{"compound": "CsCl-type YMg", "system": "(310) surface plane", "method": "r2SCAN meta-GGA", "E_surf [J/m²]": 1.11}
{"compound": "orthorhombic calcium scandate", "space_group": "Cmcm", "system": "temperature: 300, mass of: Sc, mass: 175.0", "method": "Boltzmann equation in r2SCAN, with Sc's mass set to 175", "wave-like tunneling fraction of the lattice thermal conductivity at 300 K from the Boltzmann transport equation in r2SCAN with the mass of one element altered [%]": 4.08, "four-phonon contribution to the total scattering rate of heat-carrying phonons at 300 K with one element's mass modified (BTE, r2SCAN) [%]": 7.8, "mean free path Λ_50 at which the normalized cumulative κ_lat reaches 0.5 (r²SCAN BTE, one element's mass modified, T = 300 K) [nm]": 27.9, "κ_ph,a (300 K, r2SCAN BTE, modified mass for one atomic species) [W/m-K]": 12.43, "κ_L along b at 300 K (r2SCAN, phonon BTE, modified mass for one element) [W/m-K]": 7.44, "r²SCAN Boltzmann transport lattice thermal conductivity κ_lat along c at 300 K with an artificial mass for one element [W/m-K]": 6.61}
{"compound": "monoclinic Cu2ZnSiSe2S2", "space_group": "C2", "method": "an optimally tuned hybrid (PBE-based)", "optimally tuned short-range exact-exchange fraction [%]": 25.7, "second central moment of the Wannier function used in the tuning procedure [Å²]": 3.75}
{"compound": "cubic La3AlO", "space_group": "Pm-3m", "method": "r2SCAN+rVV10", "incompressibility [GPa]": 73}
{"compound": "orthorhombic Al5Sb3Te3", "space_group": "Pmm2", "method": "r2SCANh", "total magnetic moment per atom [μB/atom]": 0.00}
{"compound": "AlTe", "space_group": "R3m", "method": "HSE06+D3", "total magnetic moment per atom [μB/atom]": 0.00}
{"compound": "monoclinic Ge3As2P", "space_group": "C2/m", "method": "r2SCAN+rVV10", "calculated E_g [eV]": 0.65}
{"compound": "hexagonal ZnNb3S6", "space_group": "P6322", "method": "r2SCAN meta-GGA", "shear modulus G [GPa]": 46, "Young's modulus E [GPa]": 117}
{"compound": "monoclinic PbNd2Si2Se8", "space_group": "Cc", "method": "r2SCAN meta-GGA", "clamped-ion dielectric permittivity ε(∞)": 7.22}
{"compound": "hexagonal YAgO2", "space_group": "P63/mmc", "system": "temperature: 300, mass of: Ag, mass: 197.0", "method": "Boltzmann equation in r2SCAN, with Ag's mass set to 197", "Tr(κ_ph)/3 at T = 300 K from the phonon Boltzmann equation at the r2SCAN level, with one atomic species assigned a different mass [W/m-K]": 16.27, "largest eigenvalue of κ_lat (r2SCAN, phonon BTE, T = 300 K, one element's mass altered) [W/m-K]": 22.08, "lattice thermal conductivity along the least conductive direction at 300 K (BTE, r2SCAN, one element's atomic mass modified) [W/m-K]": 13.36, "ratio of κ_ph along the most conductive direction to that along the least conductive at 300 K with one element assigned a different mass (Boltzmann transport, r²SCAN meta-GGA)": 1.65, "orientationally averaged lattice thermal conductivity κ_l at 300 K with monoisotopic elements and mass substitution on one species (Peierls–Boltzmann equation, r2SCAN) [W/m-K]": 16.46, "mean fractional linewidth ⟨Γ/ω⟩ at T = 300 K from the phonon BTE (r2SCAN, one element assigned a different mass) [%]": 1.54}
{"compound": "orthorhombic ScNiIn", "space_group": "Pmma", "method": "r2SCAN with the coupling to phonons", "r2SCAN Sommerfeld coefficient [mJ/(mol K²)]": 8.91}
{"compound": "chalcopyrite ZnGeSb2", "system": "(001) surface plane", "method": "DFT (PBEsol)", "E_surf [J/m²]": 0.61}